crystal & symmetry & system & functional & remark & result \\
\hline
cubic TiO$_2$ & Fd$\bar{3}$m & +1.2% (001) biaxial strain & DFT-PBEsol & - & E$_{strained}$ − E$_{unstrained}$ 1.237 meV per atom; average in-plane stress (tensile positive) 0.748 GPa \\
β-Sn3N4 & P63/m & -1% biaxial strain in the (0001) plane & PET-OMAD-S+D3(BJ) (machine-learned potential) & - & E$_{strained}$ − E$_{unstrained}$ 2.154 meV per atom; average in-plane stress (tensile positive) -2.116 GPa \\
Cd2SnMgO4 & Pmm2 & -1.6% biaxial strain in the (001) plane & DFT-PBE & - & E$_{strained}$ − E$_{unstrained}$ 2.593 meV per atom; average in-plane stress (tensile positive) -1.583 GPa \\
Mn$_2$AsPS$_6$ & - & atomically thin sheet, biaxial strain ε$_∥$ = +3% & DFT-r2SCAN & doubtful & E$_{strained}$ − E$_{unstrained}$ 15.32 meV per atom \\
MoTaTe$_4$ & - & atomically thin sheet, biaxial strain ε$_∥$ = +1% & PET-MAD-S 1.6 (machine-learned potential) & - & E$_{strained}$ − E$_{unstrained}$ 2.053 meV per atom; average in-plane stress (tensile positive) 0.855 N/m \\
B20 CoSi & - & ε = -3% along [001], all other strain components zero & PET-OMat-S (machine-learned potential) & - & E$_{strained}$ − E$_{unstrained}$ 12.26 meV per atom; axial stress under uniaxial loading (tensile positive) -12.66 GPa \\
tetragonal Mo$_4$W$_2$TaTi & P4/mmm & (001)-plane biaxial strain: +2.25%, cell clamped out of plane & PET-OMAD-S (machine-learned potential) & - & E$_{strained}$ − E$_{unstrained}$ 25.45 meV per atom; average in-plane stress (tensile positive) 11.09 GPa \\
trigonal Mo$_3$WS$_4$Se$_4$ & P3m1 & +2.4% (0001) biaxial strain & GFN1-xTB (tight binding) & doubtful: it relaxed to a cell whose proportions differ from the given one's by over 8% & E$_{strained}$ − E$_{unstrained}$ 11.60 meV per atom; average in-plane stress (tensile positive) 4.021 GPa \\
tetragonal InYN$_2$ & P4/mmm & +2% (001) biaxial strain & PET-OMat-S (machine-learned potential) & - & E$_{strained}$ − E$_{unstrained}$ 9.219 meV per atom; average in-plane stress (tensile positive) 4.990 GPa \\
ZnSiO3 & R32 & +1.5% uniaxial strain along [11-20] & MACE-MPA-0 (machine-learned potential) & - & E$_{strained}$ − E$_{unstrained}$ 1.075 meV per atom; axial stress under uniaxial loading (tensile positive) 2.471 GPa \\
Pb4S3Se & R-3m & -3% biaxial strain in the (0001) plane, other dimensions held & optB88-vdW & - & E$_{strained}$ − E$_{unstrained}$ 19.33 meV per atom; average in-plane stress (tensile positive) -3.883 GPa \\
hexagonal AlTi & P$\bar{6}$m2 & -1% (0001) biaxial strain & MACE-MPA-0 (machine-learned potential) & - & E$_{strained}$ − E$_{unstrained}$ 2.056 meV per atom; average in-plane stress (tensile positive) -2.059 GPa \\
PdNi2 & P-3m1 & -1% uniaxial strain along [0001] & MEAM (force field) & - & E$_{strained}$ − E$_{unstrained}$ 0.986 meV per atom; axial stress under uniaxial loading (tensile positive) -2.525 GPa \\
cubic BaTiO3 & Pm-3m & -0.75% biaxial strain in the (001) plane & rigid-ion Morse (force field) & - & E$_{strained}$ − E$_{unstrained}$ 0.960 meV per atom; average in-plane stress (tensile positive) -1.617 GPa \\
Mn3Fe5 & Cmm2 & +6.75% shear strain between [100] and [001] & MACE-MPA-0 (machine-learned potential) & - & E$_{strained}$ − E$_{unstrained}$ 20.59 meV per atom; σ$_{shear}$ 8.836 GPa \\
tetragonal AlGa$_3$As$_4$ & P$\bar{4}$m2 & (001)-plane biaxial strain: +2%, cell clamped out of plane & DFT-PBE & - & E$_{strained}$ − E$_{unstrained}$ 8.113 meV per atom; average in-plane stress (tensile positive) 2.627 GPa \\
monoclinic Ni$_2$Pt$_2$SiGe$_3$ & Pm & +2% (001) biaxial strain & MACE-MPA-0 (machine-learned potential) & - & E$_{strained}$ − E$_{unstrained}$ 6.958 meV per atom; average in-plane stress (tensile positive) 3.662 GPa \\
monoclinic Pt$_4$SiGe$_3$ & Pm & +1% (010) biaxial strain & MACE-MPA-0 (machine-learned potential) & - & E$_{strained}$ − E$_{unstrained}$ 1.583 meV per atom; average in-plane stress (tensile positive) 1.530 GPa \\
InGaO3 & R-3 & +2.4% biaxial strain in the (0001) plane & DFT-PBE & - & E$_{strained}$ − E$_{unstrained}$ 13.67 meV per atom; average in-plane stress (tensile positive) 7.884 GPa \\
rhombohedral Sb & R-3m & -1% uniaxial strain along [11-20] & DFT-PBEsol & - & E$_{strained}$ − E$_{unstrained}$ 0.462 meV per atom; axial stress under uniaxial loading (tensile positive) -0.538 GPa \\
monoclinic InScSi$_2$O$_7$ & C2 & +1% uniaxial deformation along [010] & DFT (LDA) & - & E$_{strained}$ − E$_{unstrained}$ 0.429 meV per atom; axial stress under uniaxial loading (tensile positive) 1.177 GPa \\
trigonal CSi$_3$ & P3m1 & +1.2% uniaxial deformation along [0001] & PET-OMAD-S (machine-learned potential) & - & E$_{strained}$ − E$_{unstrained}$ 1.761 meV per atom; axial stress under uniaxial loading (tensile positive) 3.156 GPa \\
monoclinic SnZnO$_3$ & C2/m & +2.4% uniaxial deformation along [010] & DFT-PBEsol & - & E$_{strained}$ − E$_{unstrained}$ 4.696 meV per atom; axial stress under uniaxial loading (tensile positive) 5.110 GPa \\
trigonal ZnHgCd$_2$S$_4$ & P3m1 & +0.8% (0001) biaxial strain & PET-OMAD-S (machine-learned potential) & - & E$_{strained}$ − E$_{unstrained}$ 0.988 meV per atom; average in-plane stress (tensile positive) 0.800 GPa \\